With r2SCAN, we obtain for manganese iron bismuth antimonide (Mn<sub>5</sub>FeBi<sub>3</sub>Sb<sub>3</sub>) [R3, No. 146] (elements: Fe and Mn) a minimum Fe/Mn site-exchange energy of -0.05 eV.